Calculated properties

r²SCAN predicts that YRuGa (space group Pnma, No. 62) has a formation energy per atom of -0.61 eV atom⁻¹.

r²SCAN predicts that Y2Zn5Al3 (space group P-4m2, No. 115) has a formation energy per atom of -0.38 eV atom⁻¹.

r²SCAN gives Ta8WMo2 (space group C2/m, No. 12) a formation energy per atom of -0.10 eV atom⁻¹.

r²SCAN predicts that NbMoPt14 (space group P4/mmm, No. 123) has a formation energy per atom of -0.29 eV atom⁻¹.

r²SCAN+rVV10 gives Rb4Ac3NpTe8 (space group R-3m, No. 166) a formation energy per atom of -1.67 eV atom⁻¹.

r²SCAN predicts that YMg2Ag2 (space group I4/mmm, No. 139) has a formation energy per atom of -0.20 eV atom⁻¹.

r²SCAN predicts that SrCaCu2Si2 (space group P-3m1, No. 164) has a formation energy per atom of -0.40 eV atom⁻¹.

r²SCAN predicts that ScMn7Fe5 (space group Cm) has a formation energy per atom of 0.03 eV atom⁻¹.

r²SCAN predicts that Ag6Zn5In (space group Cmmm, No. 65) has a formation energy per atom of -0.01 eV atom⁻¹.

r²SCAN predicts that ScTi2Al (space group Cmcm, No. 63) has a formation energy per atom of -0.22 eV atom⁻¹.

r²SCAN+rVV10 predicts that AlTeI (space group C2/m, No. 12) has a formation energy per atom of -0.64 eV atom⁻¹.

r²SCAN gives SrBiO3 (space group R-3, No. 148) a formation energy per atom of -1.97 eV atom⁻¹.

r²SCAN predicts that ZnUO4 (space group Cmmm, No. 65) has a formation energy per atom of -2.71 eV atom⁻¹.

r²SCAN gives Ba3YAl8 (space group R3m, No. 160) a formation energy per atom of -0.27 eV atom⁻¹.

r²SCAN predicts that Sc3TiC2Se2 (space group P3m1, No. 156) has a formation energy per atom of -1.31 eV atom⁻¹.

r²SCAN+U gives Cu3Cr(PO4)4 (space group Pm, No. 6) a formation energy per atom of -1.81 eV atom⁻¹.

r²SCAN predicts that Sc4Ag3Al (space group P4/mmm, No. 123) has a formation energy per atom of -0.32 eV atom⁻¹.

r²SCAN predicts that MnGeOS (space group Pbca) has a formation energy per atom of -1.00 eV atom⁻¹.

r²SCAN+rVV10 gives FrNa4I5 (space group C2/m, No. 12) a formation energy per atom of -1.47 eV atom⁻¹.

r²SCAN+rVV10 predicts that Sr4AsNTe (space group Cmcm) has a formation energy per atom of -1.38 eV atom⁻¹.

r²SCAN predicts that LiCa3Sb2H (space group Pnma, No. 62) has a formation energy per atom of -1.09 eV atom⁻¹.

r²SCAN+rVV10 predicts that Ti2SbSe6 (space group C2/m, No. 12) has a formation energy per atom of -0.92 eV atom⁻¹.

r²SCAN gives Nb3Al2N (space group P4132, No. 213) a formation energy per atom of -0.80 eV atom⁻¹.

r²SCAN gives KCaLaH6 (space group P-6, No. 174) a formation energy per atom of -0.58 eV atom⁻¹.